{"compound": "NaYb2F7", "space_group": "Cmm2", "method": "r2SCAN", "enthalpy of formation [eV/atom]": -3.86}
{"compound": "Sr3In2Sn2", "space_group": "C2/m", "method": "r2SCAN", "enthalpy of formation [eV/atom]": -0.66}
{"compound": "Pt15AlSn4", "space_group": "P4/mmm", "method": "r2SCAN", "enthalpy of formation [eV/atom]": -0.46}
{"compound": "Lu2Ru3Si5", "space_group": "P4/mnc", "method": "r2SCAN", "enthalpy of formation [eV/atom]": -0.86}
{"compound": "Sr3Pt4Al4", "space_group": "I-43m", "method": "r2SCAN", "enthalpy of formation [eV/atom]": -0.98}
{"compound": "CH7NO", "space_group": "Pbca", "method": "r²SCAN+rVV10", "enthalpy of formation [eV/atom]": -0.46}
{"compound": "PbHgBr2", "space_group": "R-3m", "method": "r²SCAN+rVV10", "enthalpy of formation [eV/atom]": -0.66}
{"compound": "Ba2NiPo3O12", "space_group": "R-3m", "method": "r2SCAN", "enthalpy of formation [eV/atom]": -1.29}
{"compound": "CaFeNb2N4", "space_group": "Cmcm", "method": "r2SCAN", "enthalpy of formation [eV/atom]": -1.06}
{"compound": "La6RuRh2Ir", "space_group": "R3", "method": "r2SCAN", "enthalpy of formation [eV/atom]": -0.58}
{"compound": "CdNiGa4O8", "space_group": "R3m", "method": "r²SCAN+U", "enthalpy of formation [eV/atom]": -1.90}
{"compound": "CsZr2Br9", "space_group": "P2/c", "method": "r²SCAN+rVV10", "enthalpy of formation [eV/atom]": -1.71}
{"compound": "YCuAl11", "space_group": "C2/m", "method": "r2SCAN", "enthalpy of formation [eV/atom]": -0.12}
{"compound": "C13H18N4O3S", "space_group": "P-1", "method": "r²SCAN+rVV10", "enthalpy of formation [eV/atom]": -0.22}
{"compound": "CaPdAgSn", "space_group": "F-43m", "method": "r2SCAN", "enthalpy of formation [eV/atom]": -0.50}
{"compound": "K3NaPa2Se6", "space_group": "C2/m", "method": "r²SCAN+rVV10", "enthalpy of formation [eV/atom]": -1.61}